Simulation summary

| formula | space group | system | method | remark | result |
|---|---|---|---|---|---|
| TiCl3F | I41/a | - | r²SCAN | - | ρ_calc 2.30 g cm⁻³; energy relative to competing phases 40 meV/atom; cohesive energy per atom 4.14 eV/atom |
| InIrO4 | P21/c | - | r²SCAN | - | ΔEf -1.22 eV/atom |
| Nb₂Se₂Si | P6₃/mmc | - | r²SCAN | - | mean atomic volume 20.0 Å3/atom |
| Mg₄PoSe₃ | R3̄m | - | r²SCAN | - | ΔEf -1.23 eV/atom |
| Br₃ClTa | C2/m | - | HSE06 | - | net spin moment 0.00 Bohr magnetons per atom |
| LiTe₂Y | P3̄m1 | - | r²SCAN | - | calculated smallest valence-to-conduction band separation at the same k-point 2.12 eV |
| As₁₂Sn₁₀Sr₇ | P2/m | - | r2SCAN+rVV10 | - | ρ_calc 5.52 g cm⁻³; energy relative to competing phases 6 meV/atom; cohesive energy per atom 3.68 eV/atom; DOS at the Fermi level 0.05 per eV per atom |
| Sc₃Si₂ | P4/mbm | - | r²SCAN | - | G 68 GPa; Young modulus 165 GPa |
| CuLi₂₄P₄Zn₇ | P3m1 | - | r²SCAN | - | energy relative to competing phases 61 meV/atom; cohesive energy per atom 2.20 eV/atom |
| La2AsN | P21/m | elements: metals | r²SCAN | another defect is cheaper | lowest antisite pair formation energy 4.76 eV |
| K₄MgTe₃ | P2₁ | - | r2SCAN+rVV10 | - | ρ_calc 3.01 g cm⁻³; energy relative to competing phases 49 meV/atom; cohesive energy per atom 2.81 eV/atom |
| BaClF₁₅Pd₇ | Pm | - | r2SCAN0 | - | mean atomic volume 15.2 Å3/atom |
| Bi₂O₈ScY(221̄) | C2/c | - | r²SCAN | - | E_vac − E_VBM (semilocal DFT) 7.58 eV; semilocal EA 6.18 eV |
| CaF₆Sn | R3̄ | - | r2SCAN+rVV10 | - | electron density-of-states effective mass 0.71 mₑ; valence-band DOS effective mass 36.98 mₑ; minimum energy separation to the next conduction band for states near the CBM 4.12 eV; m*e along the lightest axis 0.71 mₑ; heaviest principal electron mass 0.73 mₑ; splitting between the spin-up and spin-down conduction band minima 0.00 eV |
| MnGaAl3 | Imma | - | r²SCAN | - | mean atomic volume 15.8 Å3/atom |
| MgAgAs-type AuScSn(110) | - | - | r²SCAN | - | surface energy γ 1.44 J m⁻² |